DFT results

| crystal | space group | case | method | remark | result | measured |
|---|---|---|---|---|---|---|
| Co4Mn2SiAs | I41/amd, No. 141 | - | r2SCAN | - | ρ 8.23 g/cc; E_compound − E_competing phases 24 meV atom⁻¹; atomisation energy per atom 4.46 eV per atom; electronic DOS g(EF) 0.24 per eV per atom | - |
| Pb3Se2Cl2 | C2/m, No. 12 | - | r²SCAN+rVV10 | - | shear modulus G 9 GPa; elastic modulus 24 GPa | - |
| MnTi2Sc | Immm, No. 71 | - | r2SCAN | - | formation energy per atom 0.04 eV per atom | - |
| ordered LaSb0.8P0.2 | R-3m, No. 166 | - | r²SCAN+rVV10 | - | ρ 6.05 g/cc; E_compound − E_competing phases 20 meV atom⁻¹; atomisation energy per atom 5.15 eV per atom; electronic DOS g(EF) 0.08 per eV per atom | - |
| MnFeN | P31m | - | LDA | - | calculated E_gap 0.00 eV | - |
| MoInO3 | P4/nmm, No. 129 | - | r2SCAN | - | calculated min. direct gap 0.36 eV | - |
| β-cristobalite AlPO4 | F-43m | - | r2SCAN | - | formation energy per atom -2.83 eV per atom | AlPO4 (phase not stated): formation enthalpy = -1733.8 kJ/mol (single crystal, 298 K) |
| SnRu2Se4 | Pc | - | r²SCAN+rVV10 | - | cell volume per atom 19.3 Å³/atom | - |
| Th3Os2Ga2 | Immm | - | r2SCAN | - | formation energy per atom -0.47 eV per atom | - |
| NiTeSe5 | P1, No. 1 | - | r²SCAN+rVV10 | - | formation energy per atom -0.04 eV per atom | - |
| TiC30Sb3Te6 | P3, No. 143 | - | r2SCAN | - | formation energy per atom -0.07 eV per atom | - |
| CuCo6P4 | P-6m2, No. 187 | - | r2SCAN | - | calculated E_gap 0.00 eV | - |
| Si2O3NH | R3m, No. 160 | - | derived from the RPA on the volume (on r²SCAN's orbitals) | - | density (RPA) 1.81 g/cc | - |
| ThNiBa2O6 | R-3m, No. 166 | - | r2SCAN | - | magnetization M 0.00 μB per atom | - |
| MnFe3Al | P21/c | - | r2SCAN | - | shear modulus G 69 GPa; elastic modulus 174 GPa | - |
| Cu3CdO4 | Pm-3n | - | r²SCAN+U | - | formation energy per atom -0.88 eV per atom | - |
| Zr3BN5 | P2/m, No. 10 | - | r2SCAN | - | formation energy per atom -1.57 eV per atom | - |
| Mo3Ni2O8 | P63mc, No. 186 | - | HSE06 | - | cell volume per atom 10.8 Å³/atom | - |
| Mn3GaSiTe6 | P31c | double counting: fixed, bands: r2scan, kelvin: 600 | r²SCAN+DMFT at 600 K with a fixed double counting | - | smaller of the magnetic-ion shares of the valence and conduction band edge states in DMFT, taken as 0 when no gap exists or a wide band sets it 0.00 %; mean persistent Mn moment (DMFT) 4.28 μB | - |
| Fe2Mo3O8 | P63mc | - | r²SCAN+U | - | formation energy per atom -1.78 eV per atom | - |
| ordered CdTe0.25Se0.75 | P-4m2, No. 115 | - | r²SCAN+rVV10 | - | cell volume per atom 29.9 Å³/atom | - |
| Al5Au3Mg | P4/nmm, No. 129 | - | ab initio molecular dynamics (r²SCAN, at a learned potential's melting point) | with its light atoms made heavier | average atomic diffusion coefficient in the melt at the calculated melting point (AIMD) 2.2 10⁻⁵ cm²/s | - |
| La2PdIrO6 | P-1 | - | r2SCAN | - | cell volume per atom 13.5 Å³/atom | - |
| Cs2SbH | I4mm, No. 107 | - | r²SCAN+rVV10 | - | ρ 3.46 g/cc; E_compound − E_competing phases 6 meV atom⁻¹; atomisation energy per atom 2.13 eV per atom | - |